DFT results

Crystal	Space group	Case	Functional	Remark	Result	lab value
ThNiSi (thorium nickel silicide)	#109	(110) surface, t_film = 5.7 Å	HSE	-	work function Φ 3.5 eV	-
Sc2CrH6	Fm-3m	V substituting for Cr, 1 in 4	r2SCAN+rVV10	-	energy of substitution 0.8 eV	-
Hf3Zn3N (hafnium zinc nitride)	#227	Se-on-N substitution (SeN), 1/4 substitution	MACE-MPA-0 (machine-learned potential)	-	energy of substitution 3.2 eV	-
In5Al3As8	P222	neutral Al vacancy (site 2 of 2), 32-atom cell, from the pure elements	GGA-PBEsol	-	defect formation energy 3.6 eV	-
Fe13Si3 (iron silicide)	#221	-	SOGGA11	-	electronic density of states near the Fermi level (within about 0.4 eV) 1.060 states/eV per atom; spin polarization near the Fermi level 28.31 %; maximum local spin moment 2.328 μ_B	-
Ca2Ir2InSn3	Cm	(010) surface, 6.5 Å film	HSE	-	work function Φ 3.9 eV	-
Cr3CoTe8	C2/m	sheet, 2 layers	r²SCAN	-	electronic density of states near the Fermi level (within about 0.2 eV) 0.465 states/eV per atom; spin polarization near the Fermi level 15.04 %; maximum local spin moment 3.042 μ_B	-
TiTa2W2Mo4 intermetallic	#12	(100) surface, t_film = 19.2 Å	r²SCAN	-	work function Φ 4.3 eV	-
MoInO4 (molybdenum indium oxide)	#14	-	GGA-PBEsol	-	bulk modulus K 159 GPa	-
PdNi7 intermetallic	#166	Cu-on-Ni substitution (CuNi) (site 3 of 4), x_Cu = 3.57%	GGA-PBEsol	-	electronic density of states near the Fermi level (within about 0.4 eV) 1.486 states/eV per atom; spin polarization near the Fermi level -64.29 %; total magnetization of the cell 18.23 μ_B; maximum local spin moment 0.720 μ_B	-
(100)-oriented hafnium(IV) oxide surface	#12	t_film = 10.3 Å	GGA-PBEsol	-	conduction band minimum below the vacuum level 2.9 eV	HfO2 (phase not stated): electron affinity = 2.5 eV
SrMnNiGe2 (strontium manganese nickel germanide)	#119	(100) surface, t_film = 6.2 Å	r²SCAN	-	electronic density of states near the Fermi level (within about 0.2 eV) 0.514 states/eV per atom; spin polarization near the Fermi level -4.45 %; maximum local spin moment 3.894 μ_B	-
CuBSSe	#24	-	r²SCAN	-	harmonic average of the effective mass of holes over crystal directions 0.645 m_0; Hill-averaged shear modulus G_H 59.59 GPa; Young's modulus (Voigt–Reuss–Hill average) 151.1 GPa; ν_H 0.268; longitudinal wave velocity of the polycrystalline aggregate 6.137 km/s; transverse acoustic velocity v_T in polycrystalline form 3.454 km/s	-
Sr4PbS5 (strontium lead sulfide)	#139	Sb-on-S substitution (SbS) (next to 6 Sr), 1/25 substitution	SevenNet-l3i5 (machine-learned potential)	-	energy of substitution 3.5 eV	-
MoW2FeS4 (molybdenum tungsten iron sulfide)	#2	-	HSE	-	total magnetic moment per atom 0.5 μ_B/atom	-
PtCu5	C2/m	-	PET-OMAD-S (machine-learned potential)	-	enthalpy of formation -0.1 eV per atom	-
(100)-oriented lanthanum orthovanadate surface	#125	t_film = 8.6 Å	HSE	-	γ_surf 0.4 J m⁻²	-
MgCrGaS4 (magnesium chromium gallium sulfide)	#74	-	r2SCAN+rVV10	-	maximum local spin moment 2.874 μ_B	-
Ba3Pt7Ga2 intermetallic	#12	Al-on-Pt substitution (AlPt) (6-fold site), 1/21 substitution	BEEF-vdW	-	electronic density of states near the Fermi level (within about 0.4 eV) 0.373 states/eV per atom	-
Cr5S8 (chromium sulfide)	#12	neutral interstitial N atom (N_i), 26-atom cell, Cr-rich growth conditions	rMS-RPBEl	not the ground state; doubtful: it includes the strain energy of another functional's geometry	defect formation energy 2.9 eV	-
IrCo6Ni intermetallic	#187	-	optB88-vdW	-	electronic density of states near the Fermi level (within about 0.4 eV) 1.154 states/eV per atom; spin polarization near the Fermi level -27.21 %; maximum local spin moment 1.589 μ_B	-
Pt8Ni	I4/mmm	(100) surface, 4.1 Å film	HSE	-	calculated bandgap 0.0 eV	-
Zr3MoC2N2	Cm	(010) surface, 6.4 Å film	r2SCAN+SOC	-	electronic density of states near the Fermi level (within about 0.2 eV) 0.391 states/eV per atom	-
beta-Ti3Au	Pm-3n	-	LDA	-	electronic density of states near the Fermi level (within about 0.4 eV) 1.146 states/eV per atom	-